| Crystal | Symmetry | Method | Spin polarization P at the Fermi energy [%] |
|---|---|---|---|
| NiCu₂Rb₃Cl₉ | P3̄m1, trigonal | r2SCAN+U | -100 |